Calculated properties

When thermal ALD of HfSi on Si-terminated HfSi(210) (axes b < c < a) from Hf(CH3)2Cp2, then Si2H6 (doses: 10 Pa for 2 s then 100 Pa for 10 s, with 5 s purges) is calculated with a mean-field microkinetic model on RPBE//rev-vdW-DF2 (worse than guessing on published processes) (remark: this model missed its lab check; the model has no sink for the precursor's carbon, so any that stays limits growth; no growth of HfSi; that may be false, as this functional puts deposition too far uphill), the net Hf growth per cycle (400 °C) is 0.00 atoms/nm² and the net Si growth per cycle (400 °C) is 0.00 atoms/nm².